Computed values

According to r²SCAN, a (010)-oriented Ta8MoGa2Ge surface in No. 66 has a work function φ of 4.43 eV.